{"formula": "gamma-Si3N4", "xc": "DFT-PBE", "relative energy E_rel (reference: P63/m structure) [meV/atom]": 144.3}